{"formula": "amorphous Ta₂O₅ bearing 4.7 OH groups per square nanometer", "case": "surface Ta atom (bonded to 5 O, and to Cl of the adsorbate; 1.9 Å below the adsorbate-free surface's top heavy atom) beside reacted SiH2Cl2 (split into ClH2Si (on O) and Cl (on Ta)), areal coverage of 0.79 per square nanometer", "xc": "r2SCAN on r2SCAN+rVV10 geometries", "remark": "one small patch, and a learned potential made the glass; the surface is metastable, as it has a lower form; other products may be lower", "Ta Bader charge (ground state) [e]": 2.91, "Bader charge of Ta with the core hole (hole charge included) [e]": 2.76}
{"formula": "2H-tungsten diselenide", "case": "tantalum-nitrogen pair (Ta_W–N_Se), 2H polytype, at the measured lattice, charge 0, atom: Ta with 1 N at 2.02 Å and 5 Se at 2.58 to 2.62 Å, part of the defect", "xc": "DFT-r2SCAN", "net Bader charge on Ta in the ground state [e]": 1.71}
{"formula": "Ti-site Ta in amorphous Ti₃₈B₂₅N₃₇", "case": "averaged over sites", "xc": "DFT-r2SCAN", "remark": "a learned potential made the glass", "Bader charge of Ta [e]": 1.80, "atoms-in-molecules (AIM) volume of Ta [Å3]": 12.5, "atomic magnetic moment of Ta [Bohr magnetons]": 0, "nearest-neighbor distance of Ta [Å]": 2.04}
{"formula": "NbC", "sg": "Fm-3m", "case": "Ta migration by the vacancy mechanism, on Nb's site, paired with a vacancy of Nb", "xc": "DFT-r2SCAN", "Bader charge of Ta in the lowest-energy configuration [e]": 2.06, "Ta magnetic moment in the lowest-energy configuration [Bohr magnetons]": 0, "relaxation volume in the lowest-energy state [Å3]": -3.4, "d_min(Ta-C) in the lowest-energy configuration [Å]": 2.18}
{"formula": "clean, distorted cubic TaN(100) surface", "case": "surface Ta atom (bonded to 5 N, and to O of the adsorbate; 0.5 Å below the adsorbate-free surface's top heavy atom; one of 4 alike) beside intact adsorbed Ti(OiPr)4, areal coverage of 0.65 per square nanometer", "xc": "r2SCAN on r2SCAN+rVV10 geometries", "remark": "the thin slab distorts; the surface is metastable, as it has a lower form", "Ta Bader charge (ground state) [e]": 1.92, "Bader charge of Ta with the core hole (hole charge included) [e]": 1.45, "highest minus lowest initial-state Ta 4f7/2 core-level shift (CLS) among like atoms [eV]": 0.33}
{"formula": "bare Ta(110) slab", "case": "surface Ta atom (bonded to 10 Ta, and to 2 F of the adsorbate; 0.1 Å above the adsorbate-free surface's top heavy atom) beside reacted XeF2 (split into Xe (with no bond to the surface) and 2 × F (on Ta)), areal coverage of 0.81 per square nanometer", "xc": "r2SCAN on r2SCAN+rVV10 geometries", "remark": "other products may be lower", "Ta Bader charge (ground state) [e]": 0.37, "Bader charge of Ta with the core hole (hole charge included) [e]": -0.29}
{"formula": "ordered Hf₀.₅Zr₀.₅O₂", "sg": "Pc", "case": "vacancy-tantalum pair (Vac_Zr–Ta_Hf), polar orthorhombic phase, Hf and Zr in alternate (001) planes, charge -1, atom: Ta with 7 O at 1.90 to 2.29 Å, part of the defect", "xc": "DFT-r2SCAN", "net Bader charge on Ta in the ground state [e]": 2.91}
{"formula": "amorphous Al₂O₃ film with TaN(001) top and bottom electrodes and 4.8 × 10¹⁴ cm⁻² of extra oxygen", "case": "Ta atom (bonded to 1 O at 2.03 Å and 4 N at 2.15 to 2.27 Å; 2.3 Å from the defect's centre; in the electrode's outer plane) at an N vacancy (in the electrode's outer plane) in a stack", "xc": "DFT-r2SCAN", "remark": "one small model of the interface; the stack has a lower, rebuilt form", "Ta Bader charge (ground state) [e]": 1.80}
{"formula": "bare W(110)", "case": "Ta atom (bonded to 5 Cl, and to 3 W of the surface) of intact adsorbed TaCl5, coverage 0.88 per nm²", "xc": "r2SCAN on r2SCAN+rVV10 geometries", "remark": "partly dissociated, with a bond stretched by over 18%; at best metastable, as a reacted form is lower", "Ta Bader charge (ground state) [e]": 1.72, "Bader charge of Ta with the core hole (hole charge included) [e]": 1.20, "number of electrons gained by the adsorbate on core-hole formation from Bader analysis, which overestimates the charge transfer": 1.29}
{"formula": "amorphous InGaZnO₄ bearing 6.9 OH groups per square nanometer", "case": "Ta atom (in C6H18N3Ta; bonded to 3 N, and to 2 O of the surface) of the adsorbed product of the step O-H* + O-Ta(NMe2)4* → (O)2Ta(NMe2)3* + HNMe2 (earlier: Ta(NMe2)5 binds at O-H and loses NMe2 as HNMe2), areal coverage of 0.86 per square nanometer", "xc": "r2SCAN on r2SCAN+rVV10 geometries", "remark": "one small patch, and a learned potential made the glass; the surface is metastable, as it has a lower form; the product may have lower forms", "Ta Bader charge (ground state) [e]": 2.64, "Bader charge of Ta with the core hole (hole charge included) [e]": 2.39, "number of electrons gained by the adsorbate on core-hole formation from Bader analysis, which overestimates the charge transfer": 0.38}
{"formula": "TiC", "sg": "Fm-3m", "case": "added Ta atom, having taken the site of one Ti, which it pushed off", "xc": "DFT-r2SCAN", "Bader charge on Ta [e]": 2.07, "Ta magnetic moment [Bohr magnetons]": 0, "trace of the relaxation volume tensor [Å3]": 24.9, "shortest Ta-C interatomic distance [Å]": 2.17}
{"formula": "Mo₃Al", "sg": "Pm3̄n", "case": "vacancy-mediated tantalum diffusion, replacing molybdenum, with a molybdenum-site vacancy as its partner", "xc": "DFT-r2SCAN", "QTAIM (Bader) net atomic charge of Ta at the saddle point [e]": 0.42, "magnetic moment of Ta at the transition state [Bohr magnetons]": 0, "defect relaxation volume in the saddle-point configuration [Å3]": 0.9, "shortest Ta-Mo interatomic distance at the saddle point [Å]": 2.57, "shortest Ta-Al interatomic distance at the saddle point [Å]": 2.79}